Calculated properties

## m-zirconium dioxide, (Sr_Zr + Ta_Zr) complex, charge -2, spin 1/2, about C1 symmetry, nucleus: O with 1 Ta at 2.04 Å and 2 Zr at 2.09 to 2.15 Å, 2.04 Å from the atom with the most spin
HSE results
net p-electron spin within the atom's projector augmented-wave sphere: 0.001 electrons

## rutile germania (P42/mnm), (N_O + N_O) complex, charge 0, spin 1, about C2h symmetry, nucleus: N with 3 Ge at 1.91 to 1.94 Å, part of the defect and with the most spin, mean of 2 alike
HSE results
net p-electron spin within the atom's projector augmented-wave sphere: 0.586 electrons

## tetragonal ZrSiO4 (zirconium silicate) (I41/amd), point defect v_Si, charge 0, spin 1, about C1 symmetry, nucleus: O with 1 O at 1.20 Å and 2 Zr at 2.46 to 2.68 Å, 1.2 Å from the atom with the most spin
HSE results
remark: a lower, rearranged state exists; the state is in doubt
net p-electron spin within the atom's projector augmented-wave sphere: 0.659 electrons

## GaN (gallium nitride), (Mg_Ga + Zn_Ga) complex, charge -1, spin 1/2, about C1 symmetry, nucleus: N with 2 Ga at 1.92 to 1.93 Å, 1 Zn at 2.06 Å and 1 Mg at 2.10 Å, with the most spin
HSE results
net p-electron spin within the atom's projector augmented-wave sphere: 0.415 electrons

## ferroelectric orthorhombic hafnia, (Mg_Hf + N_O) complex, charge +2, spin 1/2, on the O site with 3 Hf at a mean 2.10 Å, about C1 symmetry, nucleus: O with 1 N at 1.34 Å, 1 Mg at 2.09 Å and 2 Hf at 2.39 to 2.83 Å, 1.34 Å from the atom with the most spin
HSE results
remark: the electron may be partly the host's own
net p-electron spin within the atom's projector augmented-wave sphere: 0.156 electrons

## β-gallium(III) oxide (C2/m), (Mg_Ga + Zn_Ga) complex, charge 0, spin 1, on the Ga site with 4 O at a mean 1.84 Å and the Ga site with 6 O at a mean 2.00 Å, about C1 symmetry, nucleus: O with 1 Ga at 1.89 Å, 1 Zn at 1.98 Å and 1 Mg at 2.07 Å, with the most spin
HSE results
remark: the ground state is unsure
net p-electron spin within the atom's projector augmented-wave sphere: 0.651 electrons

## tetragonal HfSiO4 (hafnium silicate) (I41/amd), (B_Si + H_i) complex, charge -1, spin 1/2, about C1 symmetry, nucleus: O with 1 Si at 1.65 Å and 2 Hf at 2.08 to 2.26 Å, 2.79 Å from the atom with the most spin
HSE results
remark: this charge is never the stable one
net p-electron spin within the atom's projector augmented-wave sphere: 0.031 electrons

## alpha-quartz silica, (B_Si + Li_i) complex, charge +1, spin 1/2, about C1 symmetry, nucleus: O with 2 Si at 1.60 to 1.63 Å, 2.51 Å from the atom with the most spin
HSE results
net p-electron spin within the atom's projector augmented-wave sphere: 0.062 electrons